DFT results

crystal & case & method & remark & result \\
\hline
alpha-quartz SiO$_{2}$ & Al–Sn complex (Al$_{Si}$–Sn$_{Si}$), overall spin moment 2 μB when the defect charge is +1, 1 μB when it is 0, metastable arrangement when it is 0 & hybrid DFT (HSE06) & - & ΔQ (+1/0) 4.25 amu^½ Å; maximum atomic displacement between charge states +1 and 0 0.24 angstrom \\
an In vacancy near the interface of pseudomorphic In0.5Ga0.5As on InP(001) & 0.8 Å into the InP from interface 1, at a site bonded to 2 As + 2 P & hybrid DFT (HSE06) & one site in one model; one charge is only metastable; the defect moves or rebonds away from this site; not converged with the cell's size; this method missed its lab check; includes rebonding & ΔQ (+1/-2) 18.2 amu^½ Å \\